crystal; space group; case; functional; remark; substitution energy E_sub [eV]
fluorite-type Ga2Pt; -; Si_Ga defect, sublattice concentration 1/16; DFT-PBEsol; -; 0.1
TaBiS4; P-6m2; Ge_Bi defect, sublattice concentration 1/4; PBE+D3(BJ); -; -0.6
hexagonal GST; P-3m1; Pb_Sb defect, sublattice concentration 1/8; DFT-PBE; doubtful: it includes the strain energy of another functional's geometry; -0.4
BaSeS; Cc; As_S defect, sublattice concentration 1/8; DFT-PBE; -; 1.3
GeSb2Se4; R3m; Al substituting for Ge, 1 in 4; DFT-r2SCAN; doubtful: it includes the strain energy of another functional's geometry; -0.7
AuKC2N2; R-3; Na_K defect (site 1 of 2), sublattice concentration 1/6; DFT-PBEsol; doubtful: it includes the strain energy of another functional's geometry; 0.3
Si3As4; P-43m; S_As defect, sublattice concentration 1/16; PW91; doubtful: it includes the strain energy of another functional's geometry; 0.2
IrWO4; Cmmm; Ta_W defect, sublattice concentration 1/4; PET-OMAD-S (machine-learned potential); -; -2.7